compound & symmetry & theory & result \\
\hline
tetragonal Ru3ZnAl4 & P4/mmm & r2SCAN & K0 184 GPa \\
tetragonal Mg5PdAu4 & P4/mmm & r2SCAN & palladium electric field gradient (Vzz) 0.89 ×10²¹ V/m²; Pd-site field-gradient asymmetry parameter 0.00; abs(CQ) for Pd 14.1 MHz; frequency of the uppermost Pd NQR line 4.24 MHz \\
monoclinic CaTeF6 & C2/m & r2SCAN & calcium electric field gradient (Vzz) 0.058 ×10²¹ V/m²; Ca-site field-gradient asymmetry parameter 0.86; abs(CQ) for Ca 0.057 MHz; frequency of the uppermost Ca NQR line 0.011 MHz; tellurium electric field gradient (Vzz) 0.24 ×10²¹ V/m²; Te-site field-gradient asymmetry parameter 0.57 \\
rhombohedral Rb4CdSb2 & R-3m & r²SCAN+rVV10 & me* (∥ ab) 0.28 m0; electron effective mass along [001] 0.23 m0 \\
monoclinic La3RhSn3 & C2/m & r2SCAN & average Bader charge of La 1.37 e; average Bader charge of Rh -1.25 e; average Bader charge of Sn -0.95 e \\
hexagonal Nb7Ru6B8 & P6/m & r2SCAN & ⟨V_Bader⟩(Nb) 11.8 Å^3; ⟨V_Bader⟩(Ru) 15.7 Å^3; ⟨V_Bader⟩(B) 8.6 Å^3 \\
orthorhombic La3Mg2Au2Si4 & Immm & r2SCAN & real part of the dielectric constant at a wavelength of 633 nm 7.9; absorptive part ε2 of the complex permittivity for 633 nm light 21 \\
monoclinic AgSn3Cl7 & P21 & r²SCAN+rVV10 & calculated E_gap 2.95 eV \\
rhombohedral MnRh4Ge2 & R-3m & r2SCAN & Rh–Ge nearest-neighbor distance 2.47 angstrom; Mn–Rh nearest-neighbor distance 2.55 angstrom \\
tetragonal CaNi4Au8 & I4/mmm & r2SCAN & elastic stiffness constant C11 205 GPa; elastic stiffness constant C12 72.6 GPa; elastic stiffness constant C13 82.6 GPa; elastic stiffness constant C33 170 GPa; elastic stiffness constant C44 32.8 GPa; elastic stiffness constant C66 32.7 GPa \\
orthorhombic CaAg2SnSe4 & Imma & r2SCAN & ε″ (interband, 3 eV) 6.0; ε″ (interband, 5 eV) 7.3 \\
Cu3WTe4 & P-43m & r²SCAN+rVV10 & cell volume per atom 24.7 Å³ per atom \\
CuO & P42/mmc & r2SCAN & average Bader charge of Cu 1.09 e; average Bader charge of O -1.09 e \\
hexagonal NaBa3RuIrO9 & P63mc & r2SCAN & magnetic ordering (Curie) temperature 103 K; mean-field critical temperature 303 K; paramagnetic Curie temperature θp -397 K; width of the magnon spectrum 71 meV \\
tetragonal Y2ScAgN & P4/mmm & r2SCAN & colour parameter L* 71; CIE 1976 a* coordinate -10; yellowness (b*) 2; C* (CIELAB color) 11 \\
triclinic HgOsCl5 & P-1 & r²SCAN+rVV10 & net magnetization 0.020 T; spin polarisation at the Fermi level -66 % \\
Ba2Hg3Pd7O14 & C2/m & r2SCAN & bulk modulus B 93.6 GPa \\
monoclinic Sc3PdGa3 & C2/m & r2SCAN & Pd–Ga nearest-neighbor distance 2.46 angstrom; nearest-neighbour spacing d(Ga–Ga) 2.52 angstrom; Sc–Ga nearest-neighbor distance 2.86 angstrom \\
trigonal NaMnPuCl6 & P-31c & r²SCAN+U+rVV10 shifted to the HSE06 gap & index of refraction at 589 nm for light polarized perpendicular to the c-axis 1.73; real part of the refractive index for E ∥ c at 589 nm 1.69 \\
hexagonal CaNi3PdB & P6/mmm & r2SCAN & ε″ (interband, 3 eV) 11; ε″ (interband, 5 eV) 5.8 \\
tetragonal CaNiRhAs2 & I-4m2 & r2SCAN & Drude plasma frequency 3.93 eV; rms electron group velocity at EF 3.76 ×10⁵ m/s; figure of merit ρ0λ 13.3 ×10⁻¹⁶ Ω m²; ħω_p,min 3.64 eV; maximum plasma energy ħω_p 4.46 eV; ρ × λ (best axis) 13.1 ×10⁻¹⁶ Ω m² \\
hexagonal Sc3Ru2PdSn3 & P-62m & r2SCAN & ε″ (interband, 3 eV) 17; ε″ (interband, 5 eV) 9.2 \\
monoclinic USb2S6 & C2/m & r²SCAN+rVV10 & effective mass of electrons 3.20 m0 \\
trigonal AlSiTe3 & P-31m & r²SCAN+rVV10 & effective mass of electrons 0.42 m0 \\